compound	symmetry	case	theory	remark	result
the aqueous equilibrium [SbCl(OH)2] + Cl⁻ + H⁺ ⇌ [SbCl2(OH)(H2O)]	-	-	LC-ωPBE-D3(BJ)/SMD//B3LYP-D4 with no outer waters and a literature proton hydration energy	not checked against measurements, and ωB97M-V/SMD's mean absolute error on binding constants is 8.1 log units	log10 of the equilibrium constant at 25 °C 7.2
the first intermediate in the aqueous cleavage of the Si-Si bond of Si(OH)-Si under the dimer of a nine-atom cage cut from Si(100) and capped with H (a cluster model of silicon) by F⁻	-	3 further explicit waters, etchant at 1 mol/L, associative path; at this point: adduct	B3LYP-D4/C-PCM	-	Si-Si distance (bond to the leaving group) 2.471 Å; Si-F distance (new bond) 1.843 Å; angle between the new bond and the bond to the leaving group 176 degrees
β-Si3N4(0001) with 6.0 NH2 and 6.0 NH per nm²	-	band of the C-H stretch of CH3 bonded to N (the highest in wavenumber of 3 such; one mode per cell) at the reacting site after the step N-H* + HfCp(NMe2)3 → N-Hf(C5H5)(NMe2)2* + HNMe2, 1.5 nm² cell	rev-vdW-DF2	the product may have lower forms	mean length of the stretching bonds 1.095 Å
Ga-doped monoclinic HfO2 (P21/c) with Ga on 18.8% of cation sites and charge-compensating vacancies on 4.69% of O sites	-	fully relaxed, single Hf26Ga6O61 SQS	r2SCAN+rVV10	-	effective coordination number of Ga 4.9; mean bond length of Ga 1.950 Å; effective coordination number of Hf 6.4; mean bond length of Hf 2.111 Å; effective coordination number of O 3.2; mean bond length of O 2.080 Å
Y impurity replacing Hf at the 180° DW on (010) in the polar o-phase (Pca2_1) of Hf0.5Zr0.5O2	-	with the tetragonal pattern reversed and the polar layers in register, which is locally Pbca, cations ordered in planes that alternate along c, at +1% biaxial strain across the polar axis, charge -1, defect at (0, 0, 0) of the non-polar parent's cell, one defect per 53 Å² of wall, wall moving with oxygen crossing the cation plane	r2SCAN+rVV10	not checked against measurements	barrier for the same area of wall without the defect 0.780 eV
N occupying the oxygen site in amorphous 3:1:1 In-Ga-Zn oxide	-	O site originally coordinated by three Zn (1.96, 2.06, 2.14 Å) and one In (2.08 Å), E_F at the CBM, relative to ½N2 and ½O2	r2SCAN	a learned potential made the glass; not checked against measurements, and a related check on crystals missed; one site in one model	formation energy (charge +1) 4.71 eV
surface reaction MoF6(ad) → MoF5(ad) + F(ad) on the Si termination of tetragonal MoSi2(112) in the presence of preadsorbed Si (16.9 atoms per nm²)	-	1.24 nm² surface supercell	harmonic transition-state theory on rev-vdW-DF2	this method missed its lab check on clean surfaces' barriers; the surface itself rearranges; the layer rearranges into a lower form than its reference; an adsorbed state may be short-lived; a ligand has nearly left the adsorbed molecule; the layer has a lower arrangement that the search missed; counts from the reactant's rearranged layer; only an estimate, as no saddle converged; further bonds break past the saddle	log10 of the backward rate constant in s⁻¹ (300 °C, per site at unit coverages) 6.7
MoS2 (4 ML, layer sequence AbA BcB CbC BaB)	-	atomic planes listed from the bottom, A/B/C for anions and a/b/c for cations	r2SCAN+rVV10	-	spacing between the facing atomic planes of layers 1 and 2 (from the bottom) 3.099 Å; spacing between the facing atomic planes of layers 2 and 3 (from the bottom) 3.112 Å; spacing between the facing atomic planes of layers 3 and 4 (from the bottom) 3.099 Å
reaction Rh(acac)(cod)* → Rh(CH3C(O)CHC(CH2)O)(cod)* + H* on Rh(111) precovered with 1.3 acac per nm²	-	1.57 nm² cell, acac: acetylacetonate, cod: 1,5-cyclooctadiene	harmonic transition-state theory on RPBE//rev-vdW-DF2	any barrier to entering the layer is left out; may be too fast, as any rise to the separated fragments isn't counted	log10 of the reaction probability per collision from the gas (300 °C, if the layer doesn't block it) -24.5
wurtzite AlN	P63mc, hexagonal	C(i), charge -2, atom: C with 1 N at 1.54 Å and 4 Al at 1.80 to 2.01 Å, part of the defect	PBEsol ΔSCF on r2SCAN geometries	such values missed their lab check	core-level C 1s binding-energy shift (relative to C on N's site at charge -1) -0.04 eV
rutile SnO2	P42/mnm, tetragonal	Ge(Sn), direction-averaged, at a neutral defect density of 1e20 cm^-3	PBEsol (partly with r2SCAN force constants) + T-matrix and Boltzmann transport	the same calculation in r2SCAN missed its lab check	lattice thermal conductivity at 200 K 55.6 W/(m K); lattice thermal conductivity at 400 K 25.2 W/(m K); lattice thermal conductivity at 600 K 16.1 W/(m K)
CuAu-I ordered InGaAs2	P-4m2	vacancy of In, an ordered alloy, in its lowest form at each charge	r2SCAN	not checked against measurements	lowest principal value of the elastic dipole (positive if it expands the crystal) (charge -1, Fermi level at the valence band top) -14.0 eV; middle principal value of the elastic dipole (positive if it expands the crystal) (charge -1, Fermi level at the valence band top) -14.0 eV; highest principal value of the elastic dipole (positive if it expands the crystal) (charge -1, Fermi level at the valence band top) -3.5 eV
bare (111)-oriented copper surface	-	C atom (in C8H8O2Ru; bonded to H, 2 C and Ru; one of 4 alike) of reacted tricarbonyl(1,3-cyclohexadiene)ruthenium (split into C8H8O2Ru (on Cu) and CO (on Cu)), surface coverage 1.14 nm⁻²	RPBE ΔSCF on r2SCAN+rVV10 geometries	not checked against measurements; other products may be lower	core-level C 1s binding-energy shift (relative to C bonded to H, 2 C and Ru in gaseous Ru(chd)(CO)3, 1.43, 1.51 and 2.22 Å from its heavy neighbours, after adding the adsorbate-free surface's work function) -1.51 eV
ZrCl4 adsorbed on hydroxylated bixbyite Y2O3(111), with 3.1 bridging OH per nm²	-	coverage 0.52 per nm², intact	ωB97M-V//r2SCAN+rVV10	not checked against measurements; at best metastable, as a reacted form is lower in r2SCAN+rVV10; a bond of the surface opens	adsorption energy (negative if bound) -3.71 eV
CH3NC(CH2)O* on Ru(10-11)	-	-	rev-vdW-DF2	-	net Bader charge on the adsorbate -0.83 e; work function change on adsorption (one adsorbate per 0.93 nm²) -0.55 eV; highest harmonic wavenumber of the adsorbate 3060 cm-1
wurtzite-type GaN with scandium substituted on 58.3% of the cation sites	-	σ = 0, Sc28Ga20N48 SQS (one configuration), homogeneous P reversal, wurtzite → h-BN-like → inverted wurtzite	r2SCAN	the same calculation in r2SCAN+rVV10 missed its lab check; real films switch at far lower fields	intrinsic coercive field from the path's steepest slope (forward) 5.2 MV/cm; intrinsic coercive field from the path's steepest slope (backward) 4.9 MV/cm